{"compound": "C2SiZr", "space_group": "#160", "method": "DFT (r2SCAN)", "frequency of the lowest Γ-point optical mode (negative values denote imaginary frequencies) [cm⁻¹]": 144.1}
{"compound": "ordered SnS0.5Te0.5", "space_group": "#123", "method": "DFT (r2SCAN)", "frequency of the lowest Γ-point optical mode (negative values denote imaginary frequencies) [cm⁻¹]": -126.7}
{"compound": "PtNi2GaAl2", "space_group": "Cmmm", "method": "PET-OMat-S (machine-learned potential)", "frequency of the lowest Γ-point optical mode (negative values denote imaginary frequencies) [cm⁻¹]": 72.65}
{"compound": "ordered InP0.5Sb0.5", "space_group": "#115", "method": "MACE-MPA-0+D3(BJ) (machine-learned potential)", "frequency of the lowest Γ-point optical mode (negative values denote imaginary frequencies) [cm⁻¹]": 50.04}
{"compound": "L10 AuCu", "system": "(001)-plane biaxial strain: +0.5%", "method": "EAM (force field)", "frequency of the lowest Γ-point optical mode (negative values denote imaginary frequencies) [cm⁻¹]": 148.8}
{"compound": "ordered Ta0.5Nb0.5P", "space_group": "#44", "system": "-1% uniaxial deformation along [100]", "method": "MACE-MPA-0 (machine-learned potential)", "frequency of the lowest Γ-point optical mode (negative values denote imaginary frequencies) [cm⁻¹]": 122.9}
{"compound": "YTaO4", "space_group": "Pbcn", "method": "MACE-MPA-0 (machine-learned potential)", "frequency of the lowest Γ-point optical mode (negative values denote imaginary frequencies) [cm⁻¹]": 53.95}
{"compound": "wurtzite cadmium oxide", "system": "(0001)-plane biaxial strain: +2%", "method": "WC", "frequency of the lowest Γ-point optical mode (negative values denote imaginary frequencies) [cm⁻¹]": 63.76}
{"compound": "TaP", "space_group": "I41md", "system": "+3.38% shear strain between [100] and [001]", "method": "DFT-PBE", "frequency of the lowest Γ-point optical mode (negative values denote imaginary frequencies) [cm⁻¹]": 138.4}
{"compound": "Fe4LaSc", "space_group": "#216", "method": "SevenNet-0 (machine-learned potential)", "frequency of the lowest Γ-point optical mode (negative values denote imaginary frequencies) [cm⁻¹]": 90.70}
{"compound": "SnGe3", "space_group": "P-3m1", "system": "+1.6% biaxial strain in the (0001) plane", "method": "DFT-PBEsol", "frequency of the lowest Γ-point optical mode (negative values denote imaginary frequencies) [cm⁻¹]": 36.34}
{"compound": "ordered GaSe0.5S0.5", "space_group": "#160", "system": "+3.38% [1-100]/[0001] shear strain", "method": "PBE+D3(BJ)", "frequency of the lowest Γ-point optical mode (negative values denote imaginary frequencies) [cm⁻¹]": 61.25}
{"compound": "lithium indium oxide", "space_group": "#129", "system": "(001)-plane biaxial strain: +1.5%", "method": "PBE+D3(BJ)", "frequency of the lowest Γ-point optical mode (negative values denote imaginary frequencies) [cm⁻¹]": 39.25, "mean electronic dielectric constant ε_∞": 4.613}
{"compound": "MgSnCS", "space_group": "R3m", "method": "PET-MAD-S 1.6 (machine-learned potential)", "frequency of the lowest Γ-point optical mode (negative values denote imaginary frequencies) [cm⁻¹]": 102.7}
{"compound": "GeSSe", "system": "atomically thin sheet, uniaxial ΔL/L_0 = +1.2% along the in-plane direction orthogonal to a shortest lattice vector", "method": "CHGNet 0.3.0 (machine-learned potential)", "frequency of the lowest Γ-point optical mode (negative values denote imaginary frequencies) [cm⁻¹]": 68.17}
{"compound": "trigonal Te", "space_group": "P3121", "system": "-1.5% biaxial strain in the (0001) plane", "method": "PET-OMat-S+D3(BJ) (machine-learned potential)", "frequency of the lowest Γ-point optical mode (negative values denote imaginary frequencies) [cm⁻¹]": 78.90}
{"compound": "AlBiFe2O6", "space_group": "#146", "method": "MACE-MPA-0 (machine-learned potential)", "frequency of the lowest Γ-point optical mode (negative values denote imaginary frequencies) [cm⁻¹]": 105.1}
{"compound": "AsBrNa4", "space_group": "#139", "system": "(001)-plane biaxial strain: -3%", "method": "vdW-DF-C09", "frequency of the lowest Γ-point optical mode (negative values denote imaginary frequencies) [cm⁻¹]": 35.59}
{"compound": "Al3Nb2Zr3", "space_group": "#193", "method": "PET-OMAD-S (machine-learned potential)", "frequency of the lowest Γ-point optical mode (negative values denote imaginary frequencies) [cm⁻¹]": 48.40}
{"compound": "TiNiAl2", "space_group": "I4/mmm", "method": "SevenNet-0 (machine-learned potential)", "frequency of the lowest Γ-point optical mode (negative values denote imaginary frequencies) [cm⁻¹]": -93.04}
{"compound": "ordered Ge0.25Si0.75", "space_group": "#156", "system": "at a pressure of 1 GPa", "method": "DFT-PBEsol", "frequency of the lowest Γ-point optical mode (negative values denote imaginary frequencies) [cm⁻¹]": 77.29}
{"compound": "Ni2PbV", "space_group": "#225", "method": "PET-OMat-S (machine-learned potential)", "frequency of the lowest Γ-point optical mode (negative values denote imaginary frequencies) [cm⁻¹]": 105.8}
{"compound": "GeIn2O7Si", "space_group": "#8", "method": "DFT-PBEsol", "frequency of the lowest Γ-point optical mode (negative values denote imaginary frequencies) [cm⁻¹]": 103.9}
{"compound": "K2Mn2PAs", "space_group": "P4mm", "method": "MACE-MPA-0 (machine-learned potential)", "remark": "doubtful: it relaxed to a cell whose proportions differ from the given one's by over 8%", "frequency of the lowest Γ-point optical mode (negative values denote imaginary frequencies) [cm⁻¹]": 81.87}